Computed values

amorphous InGaZnO4 of low density (5.24 g/cm³), O atom (bonded to 2 In and 2 Zn; 3.77 Å from the defect) at interstitial H (charge -1; as a hydroxyl; nearest metals Ga at 2.4 Å, Zn at 2.5 Å, Ga at 3.1 Å, Ga at 3.6 Å and Zn at 3.6 Å) by DFT (r2SCAN) (remark: such values missed their lab check; a learned potential made the glass; it may ionize in a larger cell; metals trap two of the electrons, and in HSE06 such forms are almost never as stable as charge +1; includes a lasting rearrangement of the glass; the sign means little, as η is near 1) -> quadrupole coupling C_Q of ¹⁷O 2.39 MHz, field-gradient asymmetry η 0.92
α-cristobalite SiO2(101) with 4.9 single silanols per nm², etch step (*O)3SiF + PF5(g) → (*O)2SiF2 + *OPF4 (PF5 breaking the Si-O back bond), 1.63 nm² cell by transition-state theory on RPBE//r2SCAN+rVV10 (remark: r2SCAN+rVV10 missed its lab check on barriers) -> log10 of the rate of crossing the barrier in s⁻¹ (from the gas at 1 Torr, per free site, 25 °C) -34.5, log10 of the rate of crossing the barrier in s⁻¹ (from the gas at 1 Torr, per free site, 250 °C) -19.8, log10 of the rate of crossing the barrier in s⁻¹ (from the gas at 1 Torr, per free site, 600 °C) -11.8
amorphous In-Ga-Zn oxide (In:Ga:Zn = 2:1:2), O atom (of a hydroxyl; neighbours Zn at 2.04 Å (which has 4 O), In at 2.23 Å (5 O), In at 2.41 Å (4 O); H at 0.984 Å; 0.98 Å from the defect) at interstitial H (charge -1; as a hydroxyl; nearest metals Zn at 2.6 Å, In at 2.7 Å, In at 2.7 Å, Zn at 2.9 Å and In at 2.9 Å) by r2SCAN ΔSCF (remark: a learned potential made the glass; it may ionize in a larger cell; metals trap two of the electrons, and in HSE06 such forms are almost never as stable as charge +1; without the cell's charged background, about 0.2 eV higher per unit of positive charge) -> core-level O 1s binding-energy shift (relative to its element's mean in the defect-free film) 0.95 eV
C₂H₄ on an unpassivated rutile SnO₂(110) surface, molecular adsorbate, areal density 0.78 nm⁻² by r2SCAN+rVV10 -> net Bader charge on the adsorbate 0.26 e, vacuum level shift on adsorption -0.60 eV
gas-phase dissociative electron attachment e⁻ + CuCp(SMe2) → CuCp⁻ + Me2S by B2GP-PLYP-D3(BJ)//ωB97X-D3(BJ) (remark: not checked against measurements; a structure keeps a stray imaginary mode) -> thermochemical threshold energy at 0 K 0.95 eV
gaseous In(OMe)3, name: trimethoxoindium by ωB97X-D3(BJ) -> zero-point energy 3.378 eV
Al(CH₃)₃Cl on Al-terminated θ-CuAl₂(001) by optB88-vdW//rev-vdW-DF2 (remark: the same calculation in rev-vdW-DF2 missed its lab check; some starts fell apart, so it may be short-lived) -> formation energy (against Al(s), CH4(g), HCl(g) and H2(g)) -0.81 eV
adsorbate-free Mo(110), surface Mo atom (bonded to H and 10 Mo; level with the adsorbate-free surface's top heavy atom; one of 2 alike) beside the adsorbed product of the step SiHMe3 → SiMe3* + H*, adsorbed at an areal density of 0.89/nm² by r2SCAN on r2SCAN+rVV10 geometries (remark: the product may have lower forms) -> Bader charge of Mo (ground state) 0.10 e, Bader charge of Mo (with the core hole, counting its charge) -0.34 e, range of the initial-state Mo 3d5/2 shifts over the like atoms (highest less lowest) 0.08 eV
bare Cu(100), ordered monolayer of the carboxylic acid C12H24O2 (R-COOH → RCOO* + ½ H2, R = undecyl) by optB88-vdW on rev-vdW-DF2 geometries (remark: this kind of calculation missed its lab check) -> packing density with the lowest energy per molecule (out of 3.94, 4.51 and 5.26) 5.26 molecules/nm²
CH3OH adsorbed on Ru(0001) by rev-vdW-DF2 (remark: this method missed its lab check) -> adsorption energy (negative if bound) -0.76 eV, formation energy (against CH4(g), H2O(g) and H2(g)) 0.41 eV
gas-phase reaction B(NEtMe)3 + H2S → B(NEtMe)2(SH) + HNEtMe by transition-state theory on r2SCAN-D4//PBE0-D3(BJ) (remark: not checked against measurements; the barrier from the reactants' complex may be much higher) -> log10 of the rate per molecule in s⁻¹ under 100 Pa of the co-reactant (200 °C) -5.9, log10 of the rate per molecule in s⁻¹ under 100 Pa of the co-reactant (300 °C) -4.5, log10 of the rate per molecule in s⁻¹ under 100 Pa of the co-reactant (400 °C) -3.5
4H-SiC (space group P6₃mc), Mg_Si, lowest-energy configuration for each charge state by DD-r2SCAN (remark: not checked against measurements) -> relaxation volume (charge -1, Fermi level at the valence band top) 7.8 Å³, relaxation volume (charge -1, Fermi level at the conduction band bottom) 7.3 Å³, slope of the formation energy with tensile biaxial strain in the (001) plane (charge -1, Fermi level at the valence band top) -166 meV/%, slope of the formation energy with tensile strain under uniaxial stress along [100] (charge -1, Fermi level at the valence band top, minimum over orientations) -100 meV/%, slope of the formation energy with tensile strain under uniaxial stress along [100] (charge -1, Fermi level at the valence band top, maximum over orientations) -49 meV/%
Ti 3-mer on clean Si(100) reconstructed p(2×2) with buckled dimers, no reaction with the surface by rev-vdW-DF2 (remark: the same calculation in r2SCAN+rVV10 missed its lab check; may include a change of the surface itself; an atom lies within the surface; rests on an intact structure that is metastable against reacting with the surface; the flat form isn't level) -> energy of the heaped or upright form less the flat-lying form 1.50 eV
amorphous 2:1:1 indium-gallium-zinc oxide, Ga atom (bonded to 4 O at 1.80 to 1.97 Å), quenched sample no. 2, free of defects by HSE06 on r2SCAN geometries (remark: such values missed their lab check; a learned potential made the glass) -> quadrupole coupling C_Q of ⁷¹Ga -28.6 MHz
the gas-phase reaction SiMe3(NSi2H6) → SiMe3 + NSi2H6, NSi2H6: disilylamido by a collision-limit estimate on PBE0-D3(BJ) (remark: not checked against measurements) -> log10 of an upper bound on the high-pressure rate constant in s⁻¹ (200 °C) -31.2, log10 of an upper bound on the high-pressure rate constant in s⁻¹ (300 °C) -22.3, log10 of an upper bound on the high-pressure rate constant in s⁻¹ (400 °C) -16.1
boron-doped wurtzite AlN (16.7% of cation sites), (0001) film, +3% epitaxial strain, one Al₄₀B₈N₄₈ SQS supercell, single-domain state by r2SCAN+rVV10 -> clamped-ion piezoelectric constant e33 -0.33 C/m², internal-strain part of the piezoelectric constant e33 2.54 C/m², clamped-ion elastic constant C33 472 GPa
monoclinic Al₈Mo₃ (space group C2/m), V_Mo, the 4i Mo site, cell with β = 101° by PBEsol + dilute-defect thermodynamics (remark: not checked against measurements) -> effective formation energy at low temperature (stoichiometric crystal) 1.89 eV
t-HfO₂ (101) slab in vacuum (P42/nmc, 2 cation layers), indices based on a 3.6 × 3.6 × 5.2 Å unit cell, bare surfaces by r2SCAN+rVV10 (remark: not checked against measurements; the k-mesh can miss a band edge) -> electron affinity (from the bulk band edge, mean of both faces) 2.56 eV
gas-phase dissociative electron attachment e⁻ + nPrCOOH → CH3CH2CHC(O)OH + H⁻, parent molecule: butyric acid by CCSD(T)//ωB97X-D3(BJ) (remark: not checked against measurements) -> thermochemical threshold energy at 0 K 3.28 eV
a-Al₂O₃ slab with 7.2 surface OH per nm², reaction O-H* + Hf(NMe2)4 → O-Hf(NMe2)3* + HNMe2 (Hf(NMe2)4 = tetrakis(dimethylamido)hafnium) at a full inhibitor layer of aniline (bound by aniline + OH* → C6H6N* + H2O; 4.5 per nm²), at a gas pressure of 10 Pa, in a 1.11 nm² simulation cell by transition-state theory on optB88-vdW//r2SCAN+rVV10 (remark: not checked against measurements; from a constrained structure, not a true saddle; one patch of a glass that a learned potential made; the slab has a lower form; with estimated vibrations) -> log10 of the rate constant of the reaction from the adsorbed state in s⁻¹ (250 °C) -90.4
formation of [Al(C₅H₇O₂)(H₂O)₄]²⁺ and 2 H₂O from [Al(H₂O)₆]³⁺ and C₅H₇O₂⁻ in aqueous solution, ligand, in any protonation state: acetylacetonate by ωB97M-V/SMD//B3LYP-D4 with 12 explicit outer waters plus a DLPNO-CCSD(T) correction found without them (remark: the same calculation in ωB97M-V/SMD missed its lab check; the method's mean absolute error on like measurements is 2.3 log units) -> log10 of the binding constant at 25 °C 13.4
zinc-blende InP (space group F-43m), interstitial H, charge -1, no free-carrier scattering, 1e20 defects/cm³ by HSE06 (partly with r2SCAN force constants) + T-matrix and Boltzmann transport (remark: the same calculation in r2SCAN missed its lab check on dopants that give free carriers; the defect's scattering is probably a little low; rough, as an atom is too loosely held to be harmonic; rough, as it relaxed to another structure than r2SCAN's; that move may be an artifact of one k-point) -> mean phonon-defect scattering rate (0.5 THz) 1.0 ns⁻¹, mean phonon-defect scattering rate (1 THz) 97 ns⁻¹, mean phonon-defect scattering rate (1.5 THz) 30 ns⁻¹, mean phonon-defect scattering rate (2 THz) 48 ns⁻¹, mean phonon-defect scattering rate (3 THz) 35 ns⁻¹
elementary step Al(CH₃)₃Cl* + * → Al(CH₃)₃* + Cl* on W(110) by harmonic transition-state theory on RPBE//rev-vdW-DF2 (remark: a bond is so stretched that an adsorbate may be little more than its pieces; the barrier may be far too high, as the path may not begin at the reactant's lowest pose; further bonds break past the saddle) -> log10 of the forward rate constant in s⁻¹ (200 °C) 3.0, log10 of the forward rate constant in s⁻¹ (300 °C) 5.0, log10 of the forward rate constant in s⁻¹ (400 °C) 6.4
nitrided SiO₂/Si(001) system, Si dangling bond (backed by three Si, a centre of the Pb family) near the interface, at a depth of 1.0 Å in the Si from interface 1 by DFT (r2SCAN) (remark: one site in one model; one charge is only metastable; the same calculation in HSE06 failed its lab check) -> transition level above valence band of Si (0/-1) 0.82 eV